Computed values

Q: What does DFT-PBEsol give for monoclinic B12GeC2 (Cm) (ε_[001] = +1.2%, uniaxial)?
A: The calculated lowest direct band-gap energy E_dir is 2.071 eV.

Task: estimate the DFT-PBEsol result for KBiTi2O6 (P4/mmm) (on the lattice of KBiZr2O6) (remark: doubtful).
Answer: m_e* 0.80 m_0

Task: estimate the DFT-PBE result for rhombohedral MgGePBi (R3m) (remark: doubtful).
Answer: electronic density of states near the Fermi level (within about 0.2 eV) 0.368 states/eV per atom

Task: estimate the DFT-PBEsol result for orthorhombic BaSrZr2O6 (Imm2) (under biaxial strain of -3% in the (010) plane).
Answer: m_e* 0.64 m_0

Task: estimate the DFT-r2SCAN result for monoclinic BaCo2Mn2O8 (C2/m).
Answer: maximum local spin moment 2.870 Bohr magnetons

Q: What does rev-vdW-DF2 give for orthorhombic AgAu3O8 (Amm2)?
A: The formation energy is 0.09 eV per atom.

Q: What does PET-OMAD-S (machine-learned potential) give for trigonal SnSi2C3 (P3m1) (under biaxial strain of -3% in the (0001) plane)?
A: The average volume per atom is 11.8 Å3/atom.

Task: estimate the DFT-PBEsol result for sulvanite-type copper tantalum selenide (ε_[111] = +2.4%, uniaxial) (remark: without LO-TO splitting).
Answer: top zone-centre optical mode 279 cm⁻¹

Task: estimate the MACE-MPA-0 (machine-learned potential) result for Sn2GeTe3 (P-3m1) (-1% biaxial strain in the (0001) plane).
Answer: elastic strain energy 1.043 meV atom⁻¹ and mean in-plane normal stress in the tension-positive convention -0.549 GPa

Task: estimate the DFT (LDA) result for orthorhombic MgCdZn2O4 (Pmm2) (under biaxial strain of -3% in the (100) plane).
Answer: lattice parameter a 3.373 Å, b-axis lattice constant 6.398 Å, lattice constant c 4.461 Å, density 5.718 g/cc, ⟨d_NN⟩ 1.957 Å and smallest first-neighbour distance of oxygen 1.927 Å

Task: estimate the PET-OMat-S (machine-learned potential) result for titanium dioxide(B) (C2/m) (under biaxial strain of +3% in the (001) plane).
Answer: elastic strain energy 21.14 meV atom⁻¹ and mean in-plane normal stress in the tension-positive convention 8.641 GPa

Q: What does DFT-PBE give for alpha-LiAlO2 (R-3m) (-2.4% biaxial strain in the (0001) plane)?
A: The ε(0) is 11.1.

Task: estimate the DFT-PBE result for rhombohedral Au6GaAlF12 (R-3m) (remark: doubtful: the gap is so narrow that the bands may be crossed or inverted).
Answer: calculated band gap 0.09 eV

Q: What does DFT (LDA) give for tetragonal WMoCuAl5 (P4/mmm) (under biaxial strain of -0.8% in the (001) plane)?
A: The average volume per atom is 13.9 Å3/atom.

Q: What does rVV10 give for rhombohedral GeSb2S2Te2 (R3m) (under biaxial strain of +3% in the (0001) plane)?
A: The m_e* is 0.42 m_0.

Task: estimate the rSCAN result for monoclinic GaAl (Cm).
Answer: electronic density of states near the Fermi level (within about 0.2 eV) 0.354 states/eV per atom

Q: What does optB88-vdW give for tetragonal W2MoPd3Si3 (I4mm)?
A: The electronic density of states near the Fermi level (within about 0.2 eV) is 0.864 states/eV per atom.

Q: What does PBE+U give for tetragonal Mg2VAs2O9 (I4cm)?
A: The average volume per atom is 14.8 Å3/atom.

Task: estimate the DFT (LDA) result for tetragonal PtCoNiSi6 (I4mm) (under 6 GPa).
Answer: electronic density of states near the Fermi level (within about 0.2 eV) 0.136 states/eV per atom

Task: estimate the DFT-PBEsol result for orthorhombic Ti3Mo3Al4 (Amm2) (shear strain of +1.12% between the [001] and [100] directions).
Answer: calculated band gap 0.00 eV

Q: What does SevenNet-l3i5 (machine-learned potential) give for rhombohedral AlGaZnO4 (R3m)?
A: The formation energy is -2.03 eV per atom.

Task: estimate the DFT-PBE result for CsRbZrCl6 (F-43m) (+1.6% uniaxial strain along [110]).
Answer: average volume per atom 33.4 Å3/atom

Task: estimate the PET-OMAD-S+D3(BJ) (machine-learned potential) result for a 2D sheet of gold(I) chloride.
Answer: average in-plane Young's modulus of the sheet 9.81 N/m

Q: What does DFT-PBEsol give for Pb2BiVO6 (P4/mmm) (at 12 GPa) (remark: not the ground state)?
A: The lattice parameter a is 4.028 Å, the lattice constant c is 7.941 Å, the density is 9.930 g/cc, the ⟨d_NN⟩ is 2.079 Å, the smallest first-neighbour distance of vanadium is 1.805 Å and the longest V–X distance (X = first-shell neighbor) is 1.805 Å.